Computed values

## SrCu2Ag3 (R3m)
HSE06 hybrid DFT results
remark: doubtful: the cell and its end members may not have kept one structure
enthalpy of mixing ΔH_mix from the F-43m end members SrAg5 and SrCu5: 61.28 meV atom⁻¹